At the DFT-HSE06 level, Se_O in Ga1 In1 O4 Zn1 in P2/m, monoclinic (Ga and Zn ordered in rows, charge +3, spin 1/2, on the O site with 1 Ga and 3 In at a mean 2.15 Å, about C1 symmetry, nucleus: In with 6 O at 2.14 to 2.22 Å, 4.19 Å from the atom with the most spin) (remark: this charge is never the stable one) shows a quadrupole coupling eQVzz/h of ¹¹⁵In of 130 MHz, a field-gradient asymmetry η of 0.21, a net spin on the atom (in its Voronoi cell) of 0.008 electrons, a net s spin on the atom (in its PAW sphere) of 0.002 electrons, a net p spin on the atom (in its PAW sphere) of 0.004 electrons and a net d spin on the atom (in its PAW sphere) of 0.005 electrons.
At the r2SCAN on HSE06 geometries level, Al_In in bixbyite In2O3 (charge +1, spin 1/2, on the In site with 6 O at a mean 2.19 Å, about C2 symmetry, nucleus: In with 6 O at 2.12 to 2.34 Å, 2.34 Å from the atom with the most spin, mean of 2 alike) shows a quadrupole coupling eQVzz/h of ¹¹⁵In of 206 MHz and a net spin on the atom (in its Voronoi cell) of -0.004 electrons.